Sr2H2BrI (P4mm) was studied in GGA-PBEsol, where its B0 equals 29 GPa.
Bi2NbTaO10 (Amm2) was studied in SevenNet-0 (machine-learned potential), where its B0 equals 35 GPa.
BaCdSe2O6 (R-3) was studied in GGA-PBEsol, where its B0 equals 59 GPa.
Within GGA-PBEsol, ScGaAl2O6 (R3m) is found to have a B0 of 207 GPa.
V2Zr2CN3 (Cmmm) was studied in PET-OMat-S (machine-learned potential), where its B0 equals 236 GPa.
Within PET-OMat-S (machine-learned potential), NiGeN2 (P63/mmc) is found to have a B0 of 169 GPa.
NiMo3Ta2 (R-3m) was studied in EAM (force field) (remark: doubtful: it relaxed to a cell whose proportions differ from the given one's by over 8%), where its B0 equals 192 GPa.
ordered MoSi0.5Ge0.5 (P2/m) was studied in PET-OMAD-S (machine-learned potential), where its B0 equals 186 GPa.
Within GGA-PBEsol, ZrNi2Cu3 (P6/mmm) is found to have a B0 of 176 GPa.
Ca2HgSSe2 (Cmc21) was studied in GGA-PBEsol, where its B0 equals 43 GPa.
Within GGA-PBEsol, HfGe3Si2N8 (R3m) is found to have a B0 of 243 GPa.
Within MACE-MPA-0 (machine-learned potential), Al2InBAs4 (R3m) is found to have a B0 of 71 GPa.
Within PET-OMat-S (machine-learned potential), TiAlC2 (P4/mmm) is found to have a B0 of 210 GPa.
Co6GdLaB4 (P6/mmm) was studied in MACE-MPA-0 (machine-learned potential), where its B0 equals 199 GPa.
Within GGA-PBEsol, Cu4SnIn (F-43m) is found to have a B0 of 114 GPa.
Within PET-MAD-S 1.6 (machine-learned potential), CdLi2Cl2Br2 (Cmmm) is found to have a B0 of 25 GPa.
Co2BaGeP (I4mm) was studied in GGA-PBEsol, where its B0 equals 87 GPa.
HfLi3NaS4 (P-43m) was studied in MACE-MPA-0 (machine-learned potential), where its B0 equals 25 GPa.
Within GGA-PBEsol, Zn4ZrY (F-43m) is found to have a B0 of 95 GPa.
arsenopyrite-type FeSbS was studied in PET-OMAD-S (machine-learned potential), where its B0 equals 132 GPa.
Within PET-OMat-S (machine-learned potential), Ga2CO (P-4m2) is found to have a B0 of 132 GPa.
Within PET-MAD-S 1.6 (machine-learned potential), Ba2Sr2Li3AgAs4 (Imm2) is found to have a B0 of 43 GPa.
Within GGA-PBEsol, PtCa2O4 (Pbam) is found to have a B0 of 128 GPa.
Within GGA-PBEsol, LaSc4 (I4/m) is found to have a B0 of 48 GPa.
ZnBeTe2 (Pmc21) was studied in GGA-PBEsol, where its B0 equals 55 GPa.
Within r²SCAN, ordered CoSi0.75Ge1.25 (P-43m) is found to have a B0 of 150 GPa.
Within GGA-PBEsol, InSbS2 (P4/mmm) is found to have a B0 of 67 GPa.
AlCu2Ba (P63/mmc) was studied in GGA-PBEsol, where its B0 equals 54 GPa.
Within GGA-PBEsol, Ga2CuLiSe3S (P1) is found to have a B0 of 56 GPa.
Tl2CaI4 (C2/m) was studied in MACE-MPA-0 (machine-learned potential) (remark: doubtful: it relaxed to a cell whose proportions differ from the given one's by over 8%), where its B0 equals 9 GPa.
V2CdZnCu2O8 (C2/m) was studied in GGA-PBEsol, where its B0 equals 132 GPa.
HfMgF6 (Fm-3m) was studied in SevenNet-l3i5 (machine-learned potential), where its B0 equals 80 GPa.